First-principles data

surface Co(CH₂CHCH₂)(CO)₃ splitting into Co(CO)₃ and CH₂CHCH₂, all adsorbed, on Co/Si-terminated CoSi(100) precovered with 5.1 I per nm², periodic surface cell of 1.56 square nanometres
functional: optB88-vdW//rev-vdW-DF2
remark: the same calculation in rev-vdW-DF2 missed its lab check on clean surfaces' barriers; it binds differently on the clean surface
energy of the transition state less that on the clean surface, both relative to the gas: 1.03 eV

uncovered (111) face of In₂O₃ in its bixbyite form, surface In atom (bonded to 5 O, and to I of the adsorbate; 1.0 Å below the adsorbate-free surface's top heavy atom) beside reacted SiH2I2 (split into H2ISi (on O) and I (on In)), θ = 0.56 nm⁻²
functional: r2SCAN+rVV10
remark: other products may be lower
shortest bond length In-O: 2.12 Å
longest bond length In-O: 2.30 Å
bond length In-I (to the adsorbate): 3.04 Å

a-InGaZnO (In:Ga:Zn = 5:1:3), O atom (of a hydroxyl; neighbours Zn at 2.10 Å (which has 5 O), In at 2.16 Å (6 O), In at 2.23 Å (5 O); H at 0.977 Å; 0.98 Å from the defect) at interstitial H (charge +1; as a hydroxyl; nearest metals Zn at 2.4 Å, Zn at 2.5 Å, Zn at 2.5 Å, In at 2.6 Å and In at 2.7 Å)
functional: LAK on r2SCAN geometries
remark: such values missed their lab check; a learned potential made the glass; the structure isn't a minimum in HSE06; includes a lasting rearrangement of the glass
quadrupole coupling C_Q of ¹⁷O: -6.39 MHz
field-gradient asymmetry η: 0.24

Ca/Sn co-doped zinc-blende AlN (12.5% Ca and 12.5% Sn, as fractions of cation sites), fully relaxed Al₃₆Ca₆Sn₆N₄₈ supercell, one special quasi-random structure
functional: GGA-PBEsol
remark: not checked against measurements
lattice constant a: 4.546 Å

the aqueous cleavage of the Al-As bond of Al(OH)2(H2O)-AsH2 (a cluster model of AlAs) by HCl, 3 further explicit waters, etchant at 1 mol/L, its parts already together, an alternative to the lowest path found, a path on which the metal first binds the new group
functional: LC-ωPBE-D3(BJ)/SMD//B3LYP-D4
remark: this method missed its lab check; the metal has fewer neighbors than in many solids, so may react far more easily than its film; the metal may hold too few waters; ωB97M-V's barriers on metals are below measured ones
Gibbs energy barrier at 25 °C (largest rise from the reactants or any minimum reached first): 44.8 kJ/mol

gas-phase dissociative ionization e⁻ + TeMe(NHtBu) → Te(NHtBu)⁺ + CH3 + 2 e⁻
functional: CCSD(T)//ωB97X-D3(BJ)
remark: not checked against measurements; a ground state's spin is unsure
thermochemical threshold energy at 0 K: 9.55 eV

α-Al₂O₃ (R3̄c), Cuᵢ–La_Al pair, charge +3, spin 1, about C1 symmetry, nucleus: O with 4 Al at 1.89 to 2.16 Å and 1 Cu at 1.93 Å, 1.93 Å from the atom with the most spin
functional: HSE06
isotropic ¹⁷O hyperfine coupling a: -18.2 MHz
axial ¹⁷O hyperfine coupling b (A∥ = a + 2b): -13.8 MHz
quadrupole coupling eQVzz/h of ¹⁷O: -2.91 MHz
field-gradient asymmetry η: 0.83
net spin on the atom (in its Voronoi cell): 0.143 electrons
net s spin on the atom (in its PAW sphere): 0.005 electrons

gas-phase addition of N₂H₄ to Mo((CH₃)₃CN)2(N(CH₃)₂)2 giving Mo((CH₃)₃CNH)((CH₃)₃CN)(N(CH₃)₂)2(NH₂NH)
functional: transition-state theory with Eckart tunneling on PW6B95-D3(BJ)//ωB97X-D3(BJ)
remark: not checked against measurements; may be far slower at low pressure
log10 of the rate constant in cm³ molecule⁻¹ s⁻¹ (100 °C, high-pressure limit): -29.8
log10 of the rate constant in cm³ molecule⁻¹ s⁻¹ (200 °C, high-pressure limit): -27.0
log10 of the rate constant in cm³ molecule⁻¹ s⁻¹ (300 °C, high-pressure limit): -25.0
log10 of the rate constant in cm³ molecule⁻¹ s⁻¹ (400 °C, high-pressure limit): -23.5